Computed values

With r2SCAN meta-GGA, we obtain for an In atom (bonded to 5 O; to 6 O without the defect; 3.43 Å from the defect) at an O vacancy holding two H (charge 0; as two H on metals; the missing O was bonded to 1 In, 1 Ga and 2 Zn; nearest metals Ga at 1.9 Å, Zn at 2.1 Å, Zn at 3.1 Å, In at 3.3 Å and In at 3.4 Å) in a-InGaZnO4 (cooling rate 270 K/ps) (remark: such values missed their lab check, which had only other elements; a learned potential made the glass; includes a lasting rearrangement of the glass) a ¹¹⁵In NMR quadrupolar coupling parameter C_Q of 266 MHz and an EFG asymmetry parameter η of 0.33.